Simulation summary

Crystal, Space group, Case, Method, Remark, Result
Sn3GeSi2N8, R3m, "neutral Si-on-N antisite (next to 1 Ge), 28-atom cell", GGA-PBEsol, doubtful, cell spin magnetic moment 0.258 μ_B; highest spin moment of any atom 0.030 μ_B
Lu2Si2O7, C2/m, "H substituting for O (site 3 of 3), 1 in 28", r2SCAN+rVV10, -, cell spin magnetic moment 1 μ_B; highest spin moment of any atom 0.096 μ_B
MgAu₂O₄, "C2/c, No. 15", "neutral Mg on the Au site (MgAu), 28-atom cell", r²SCAN, -, cell spin magnetic moment 0.950 μ_B; highest spin moment of any atom 0.090 μ_B
NbGaF₆, "P312, No. 149", "substitutional Mo on the Nb site (MoNb), 1 in 6", r²SCAN, -, cell spin magnetic moment 0.998 μ_B; highest spin moment of any atom 0.876 μ_B
beta-InSe, -, "substitutional Mo on the In site (MoIn), 1 in 16", GGA-PBEsol, -, cell spin magnetic moment 2.951 μ_B; highest spin moment of any atom 2.659 μ_B
Lu2C3N6, R32, "S substituting for N, 1 in 24", r²SCAN, -, cell spin magnetic moment 1 μ_B; highest spin moment of any atom 0.168 μ_B
scheelite-type YVO₄, -, "substitutional La on the vanadium site (La_V), 1 in 4", rev-vdW-DF2+U, -, cell spin magnetic moment 1.997 μ_B; highest spin moment of any atom 0.433 μ_B
K₂AcLaS₄, "P2/m, No. 10", "substitutional Ba on the La site (BaLa), 1 in 4", MS-PBEl, doubtful, cell spin magnetic moment 0.912 μ_B
Mg₃Ni₅O₈, "R3̄m, No. 166", "substitutional Cr on the Ni site (CrNi) (site 1 of 3), 1 in 10", r2SCAN+rVV10, not the ground state, cell spin magnetic moment 20 μ_B; highest spin moment of any atom 2.610 μ_B
L12 CoPt₃, -, "substitutional Sn on the Pt site (SnPt), 1 in 24", GGA-PBEsol, doubtful, cell spin magnetic moment 21.73 μ_B
Rb₄IrO₄, "C2/m, No. 12", "neutral vacancy on the O sublattice (VO), 36-atom cell", r²SCAN, -, cell spin magnetic moment 8 μ_B; highest spin moment of any atom 1.325 μ_B
Cd₃Zn₄O₇, "Cm, No. 8", "substitutional Mn on the Zn site (MnZn) (site 3 of 4), 1 in 12", BEEF-vdW, -, cell spin magnetic moment 4.92 μ_B; highest spin moment of any atom 4.282 μ_B
GeSe2, C2/m, "I substituting for Se, 1 in 24", r²SCAN, "doubtful: the moment doesn't fit the electron count, so bands are partly filled on this k-mesh", cell spin magnetic moment 0.750 μ_B; highest spin moment of any atom 0.086 μ_B
KBa₂TlI₆, "R3, No. 146", "neutral vacancy on the I sublattice (VI) (site 1 of 2), 30-atom cell", BEEF-vdW, -, cell spin magnetic moment 1 μ_B; highest spin moment of any atom 0.108 μ_B
Ru₅Co, "P3̄m1, No. 164", "substitutional Cu on the Co site (CuCo), 25% Cu", r2SCAN-L, doubtful, cell spin magnetic moment 4.019 μ_B
In₃Ga₃P₅As, "Pm, No. 6", "neutral As on the Ga site (AsGa) (site 2 of 3), 24-atom cell", LDA, -, cell spin magnetic moment 0.002 μ_B; highest spin moment of any atom 0.000 μ_B